Calculated properties

We ran r²SCAN+rVV10 on HNMe2 adsorbed on 4H-SiC(0001), with one OH on each top Si atom (coverage 1.02 per nm², intact) (remark: an idealized termination) and found that its shortest hydrogen bond (O-H···N, from the surface's H to the acceptor) is 1.50 Å. When HCl on TiN(111) capped by 1 ML O in the N lattice sites of the next layer (coverage 1.08 per nm², intact) is calculated with r²SCAN+rVV10 (remark: an idealized termination), the shortest hydrogen bond (Cl-H···O, from the adsorbate's H to the acceptor) is 1.98 Å and the largest change in Cl-H bond length on adsorption is 0.011 Å. When Si(OEt)4 adsorbed on β-Si3N4(0001) with 6.0 OH and 6.0 NH per nm² (coverage 0.67 per nm², intact) is calculated with r²SCAN+rVV10 (remark: the surface is metastable, as it has a lower form), the shortest hydrogen bond (O-H···O, from the surface's H to the acceptor) is 1.80 Å and the largest change in C-O bond length on adsorption is 0.019 Å. When EtSH adsorbed on Si(100)-(2×1), with one NH2 and one H on each dimer, and every NH2 on the same side of the row (coverage 0.85 per nm², intact) is calculated with r²SCAN+rVV10, the shortest hydrogen bond (N-H···S, from the surface's H to the acceptor) is 2.66 Å. We ran r²SCAN+rVV10 on NO adsorbed on hydroxylated rutile SnO₂(110), with 4.7 terminal OH and 4.7 bridging OH per nm² (coverage 0.78 per nm², intact) (remark: the gap nearly closes, so it's sensitive to the cell and method) and found that its shortest hydrogen bond (O-H···N, from the surface's H to the acceptor) is 2.12 Å and its largest change in N-O bond length on adsorption is -0.004 Å. We ran r²SCAN+rVV10 on EtOH adsorbed on α-quartz SiO2(0001) with 9.7 geminal silanols per nm² (coverage 0.70 per nm², intact) and found that its shortest hydrogen bond (O-H···O, from the surface's H to the acceptor) is 1.55 Å, its largest change in O-H bond length on adsorption is 0.017 Å and its largest change in C-O bond length on adsorption is 0.012 Å. We ran r²SCAN+rVV10 on the O₃ molecule adsorbed on an amorphous Si₂N₂O surface bearing 1.7 NH₂, 3.4 OH and 3.4 NH per square nanometer (coverage 0.85 per nm², intact) (remark: the gap nearly closes, so it's sensitive to the cell and method; one small patch, and a learned potential made the glass; the surface is metastable, as it has a lower form; at best metastable, as a reacted form is lower in r2SCAN+rVV10) and found that its shortest hydrogen bond (N-H···O, from the surface's H to the acceptor) is 2.19 Å and its largest change in O-O bond length on adsorption is 0.016 Å. When pyrrolidine adsorbed on hydroxylated α-Al2O3(0001), with 15.3 bridging OH per nm² (coverage 0.73 per nm², intact) is calculated with r²SCAN+rVV10, the shortest hydrogen bond (O-H···N, from the surface's H to the acceptor) is 1.76 Å, the largest change in C-C bond length on adsorption is -0.020 Å and the largest change in C-H bond length on adsorption is 0.012 Å.